We ran r2SCAN with the coupling to phonons on TiSiS (No. 129) and found that its electronic specific heat coefficient γ calculated with r2SCAN is 1.63 mJ/(mol K²).